BaAg3Ga (I4mm) | MS1 | density of states within about 0.2 eV of the Fermi level: 0.499 states/eV per atom
triclinic CsKBi2O5 (P1, No. 1) | DFT (PBEsol) | bulk modulus: 27 GPa
orthorhombic PdAu5 (Cmmm, No. 65) | DFT (PBEsol) (remark: without LO-TO splitting) | highest zone-center phonon frequency: 168 cm⁻¹
Mg2NH (R-3m) | vdW-DF | volume: 14 Å³ per atom
MgPd5Al4 (P4/mmm) | DFT-LDA | calculated band gap: 0.0 eV
tetragonal AgCuAl4 (P4/mmm, No. 123) | WC | calculated band gap: 0.0 eV
cubic OsGe (P213, No. 198) | r2SCAN meta-GGA | lowest optical phonon at the zone centre (negative if imaginary): 99.56 cm⁻¹
tetragonal V2Mn (I4/mmm, No. 139), biaxially strained by -0.5% in the (110) plane | optB88-vdW | volume: 12 Å³ per atom
hexagonal Al3PAs2 (P63mc, No. 186), [1-100] axis strained uniaxially by -2% | r2SCAN meta-GGA | energy relative to the unstrained cell: 3.490 meV/atom | uniaxial stress, positive in tension: -2.513 GPa
rhombohedral SrLiCu2 (R-3m, No. 166) | WC | mean Fermi velocity: 5.886 10⁵ m/s
monoclinic AlPS2Se2 (C2, No. 5) | TM | mean electron effective mass: 0.62 electron masses
hexagonal WMo2Se2Te4 (P-6m2, No. 187), biaxially strained by -3% in the (0001) plane | DD-PBE0 | calculated band gap: 0.9 eV
TaRuCo (P63/mmc), -1.5% uniaxial strain along [0001] | HSE06 hybrid DFT | density of states within about 0.2 eV of the Fermi level: 0.366 states/eV per atom | energy relative to the unstrained cell: 4.319 meV/atom | uniaxial stress, positive in tension: -7.165 GPa
tetragonal AgBO2 (I-42d, No. 122) | evGW@r²SCAN | calculated smallest direct gap: 4.014 eV
orthorhombic BeSiN2 (Pna21) | evGW0@r²SCAN | calculated band gap: 7.0 eV
tetragonal Al3P2As (I-4m2, No. 119) | PET-OMat-S (machine-learned potential) | shear modulus (Hill average): 44.05 GPa | Young's modulus (Hill average): 111.0 GPa | elastic constant C11: 145.1 GPa | elastic constant C12: 30.41 GPa | elastic constant C13: 56.68 GPa | elastic constant C33: 116.6 GPa